Crystal; Space group; Case; Theory; Remark; Result
PdCs2S2; Immm; Cl-for-S substitution (ClS), sublattice concentration 1/14; TASK; -; "net spin moment of the cell 1 μB; largest spin moment on one atom 0.518 μB"
AlPSe3; C2/m; neutral Se vacancy (VSe) (next to 2 Al and 1 P), 30-site supercell; r²SCAN; doubtful: the moment doesn't fit the electron count, so bands are partly filled on this k-mesh; "net spin moment of the cell 1 μB; largest spin moment on one atom 0.337 μB"
MgLiFrTe2; I-4m2; neutral Mg vacancy (VMg), 25-site supercell; revTPSS; -; "net spin moment of the cell 2 μB; largest spin moment on one atom 0.214 μB"
Cu3CsS2; P-3m1; Cl-for-S substitution (ClS), sublattice concentration 1/12; PBEsol; -; "net spin moment of the cell 1 μB; largest spin moment on one atom 0.119 μB"
YLuF6; Fm-3m; neutral F vacancy, 32-atom cell; LAK; doubtful; "net spin moment of the cell 0.000 μB; largest spin moment on one atom 0.000 μB"
Al3AgTi2; R-3m; Si-for-Al substitution (SiAl), sublattice concentration 1/12; PBEsol; doubtful; net spin moment of the cell 0.000 μB
NiBaO2; Cmcm; Si-for-Ni substitution (SiNi), sublattice concentration 1/8; BEEF-vdW; -; "net spin moment of the cell 2 μB; largest spin moment on one atom 0.820 μB"
Sr3Ga3Ge2TaO14; P321; neutral Sr vacancy (VSr), 46-site supercell; WC; -; "net spin moment of the cell 2 μB; largest spin moment on one atom 0.402 μB"
Cr2SnTe4; I41/amd; neutral Te-on-Cr antisite defect (TeCr), 28-site supercell; MS0; -; "net spin moment of the cell 22 μB; largest spin moment on one atom 3.355 μB"
AgCs4I3; Cmmm; Te-for-I substitution (TeI) (site 2 of 2), sublattice concentration 1/12; r²SCAN; -; net spin moment of the cell 1 μB
Ca2Al2O5; Ima2; Ti substituting for Ca, 1 in 8; BEEF-vdW; -; "net spin moment of the cell 2.001 μB; largest spin moment on one atom 1.598 μB"
InGa2TeSe2; P3m1; neutral Ga vacancy (next to 1 In and 3 Se), 48-atom cell; LDA; doubtful; "net spin moment of the cell 0.000 μB; largest spin moment on one atom 0.000 μB"
B4PAs2Sb; Pmm2; neutral P vacancy (VP), 32-site supercell; r²SCAN; doubtful; "net spin moment of the cell 0.500 μB; largest spin moment on one atom 0.244 μB"
FeBaS2O8; P-3; neutral S vacancy (VS), 36-site supercell; SOGGA11; -; "net spin moment of the cell 12 μB; largest spin moment on one atom 3.067 μB"
zinc-blende MgTe; -; Ga-for-Mg substitution (GaMg), sublattice concentration 1/16; PBEsol; doubtful; "net spin moment of the cell 0.500 μB; largest spin moment on one atom 0.118 μB"
Sr2LiSiO4F; P21/m; Pt-for-Li substitution (PtLi), sublattice concentration 1/4; r²SCAN; -; "net spin moment of the cell 1 μB; largest spin moment on one atom 0.544 μB"
ZrBaAs2O8; C2/m; Ge-for-As substitution (GeAs), sublattice concentration 1/8; r2SCAN+rVV10; -; "net spin moment of the cell 1 μB; largest spin moment on one atom 0.754 μB"
MgBi2Te4; -; Sn substituting for Bi in a sheet, 1 in 8; r2SCAN+rVV10; doubtful: the moment doesn't fit the electron count, so bands are partly filled on this k-mesh; "net spin moment of the cell 0.552 μB; largest spin moment on one atom 0.080 μB"
Li2RhO2F; P-3m1; neutral Li vacancy, 54-atom cell; r2SCAN+rVV10; -; "net spin moment of the cell 1 μB; largest spin moment on one atom 0.097 μB"
Ti2FeLiO6; R3; neutral O vacancy (VO) (site 1 of 2), 40-site supercell; PBEsol; not the ground state; "net spin moment of the cell 18 μB; largest spin moment on one atom 3.702 μB"
NaCl-type SrO; -; Lu-for-Sr substitution (LuSr), sublattice concentration 1/16; r²SCAN; doubtful: the moment doesn't fit the electron count, so bands are partly filled on this k-mesh; "net spin moment of the cell 0.776 μB; largest spin moment on one atom 0.029 μB"
Ba2CoSi2O7; P-421m; Cu substituting for Co, 1 in 4; r²SCAN; -; "net spin moment of the cell 10 μB; largest spin moment on one atom 2.576 μB"
AlFeGe; I4mm; neutral Al-on-Fe antisite defect (AlFe), 27-site supercell; r²SCAN; -; "net spin moment of the cell 10 μB; largest spin moment on one atom 1.578 μB"
beta-Mo2ZrO8; -; Sc-for-Zr substitution (ScZr), sublattice concentration 1/4; r²SCAN; -; "net spin moment of the cell 1 μB; largest spin moment on one atom 0.141 μB"
NbZrO4F; P2221; N-for-O substitution (NO) (next to 1 Nb), sublattice concentration 1/16; r²SCAN; -; "net spin moment of the cell 1 μB; largest spin moment on one atom 0.651 μB"
ordered MgSn0.5Si0.5N2; P21; neutral N vacancy (VN) (site 1 of 4), 32-site supercell; mBEEF; -; "net spin moment of the cell 1 μB; largest spin moment on one atom 0.170 μB"
InGaAl2N4; I-42m; neutral Al vacancy, 32-atom cell; TASK; -; "net spin moment of the cell 1 μB; largest spin moment on one atom 0.213 μB"
PbIn2Br6; R3; neutral interstitial Cu atom (Cu(i)), 36-site supercell; r2SCAN+rVV10; -; "net spin moment of the cell 1 μB; largest spin moment on one atom 0.358 μB"
CdAuCsSe2; C2/m; neutral Au vacancy (VAu), 30-site supercell; PBEsol; doubtful; "net spin moment of the cell 0.360 μB; largest spin moment on one atom 0.083 μB"
Cd6STe5; P3m1; neutral Cd vacancy (VCd) (site 4 of 6), 36-site supercell; PBEsol; doubtful; "net spin moment of the cell 0.215 μB; largest spin moment on one atom 0.032 μB"
Al2NiO4; I41/amd; Be-for-Ni substitution (BeNi), sublattice concentration 1/4; HSE06; -; "net spin moment of the cell 6 μB; largest spin moment on one atom 1.755 μB"
Al5P3AsSb; R3m; Ge substituting for As, 1 in 4; PBEsol; doubtful: the moment doesn't fit the electron count, so bands are partly filled on this k-mesh; "net spin moment of the cell 0.555 μB; largest spin moment on one atom 0.051 μB"